Crystal	Symmetry	Case	Theory	Remark	Result
Cd2InAl3O8	Cm	-	HSE06 hybrid DFT	-	lattice parameter a 17.92 Å; length of lattice vector b 3.202 Å; unit-cell parameter c 5.571 Å
Al4NiPt2	R-3m	(10-10) surface plane, 4.8 Å film	DFT-LDA	-	vacuum work function 4.4 eV
CaCu3Si4O12	Im-3	-	r2SCAN meta-GGA	-	ΔH_f -2.2 eV per atom
Ca4Bi2AsPO12	Cm	-	MACE-MPA-0+D3(BJ) (machine-learned potential)	-	average volume per atom 14 Å^3/atom
SrSnO3	Imma	V substituting for Sn, 1 in 6	WC	-	net magnetic moment of the simulation cell (spin only) 0.995 μ_B; maximum local spin moment 0.936 μ_B
SnY5Se4	I4/m	(100) surface plane, 18.3 Å film	SevenNet-0 (machine-learned potential)	-	E_surf 0.6 J/m^2
Al3Ga4Ag	P-1	neutral Ga-site vacancy (12-fold site), 32-atom cell	HSE06 hybrid DFT	-	average DOS within approximately ±0.4 eV of the Fermi level 0.344 states/eV per atom
SnAgFrCl6	P312	-	DFT (PBEsol)	-	bulk modulus K 15 GPa
NiCo	P-6m2	-	MEAM (force field)	-	average volume per atom 11 Å^3/atom
Al5Cu2CoRu2	P4mm	neutral antisite Co on the Cu sublattice (next to 8 Al, 5 Cu and 1 Ru), 40-atom cell	DFT (PBEsol)	doubtful	net magnetic moment of the simulation cell (spin only) 0.520 μ_B; maximum local spin moment 0.191 μ_B
SiSn	Cm	Ga-on-Sn substitution (next to 4 Si), 25% Ga	LAK	-	average DOS within approximately ±0.4 eV of the Fermi level 0.229 states/eV per atom
AlFe4VSi2	R-3m	-	WC	doubtful: the gap is so narrow that the bands may be inverted	hole effective mass (harmonic mean over directions) 0.346 mₑ
Ru2Mo	-	(0001) slab, about 13 Å thick, with Fe for the outermost Ru	r2SCAN meta-GGA	-	magnetization M 1.0 Bohr magnetons per atom
Li3PSO3	Cm	-	RPA@r²SCAN	doubtful: it includes the strain energy of another functional's geometry	ΔH_f -2.2 eV per atom
Al2Sc3YN6	C2/m	neutral N-site vacancy (next to 1 Al, 3 Sc and 2 Y), 36-atom cell, from the pure elements	r2SCAN meta-GGA	-	defect formation energy 3.9 eV
Lu3Sb3TeO12	P1	-	HSE06+D3	-	density 7.827 g/cc; average nearest-neighbor distance ⟨d_NN⟩ 2.004 Å; lattice parameter a 6.376 Å; length of lattice vector b 6.508 Å; unit-cell parameter c 6.585 Å; mean nearest-neighbour (NN) distance of antimony for a coordination number of 3 2.058 Å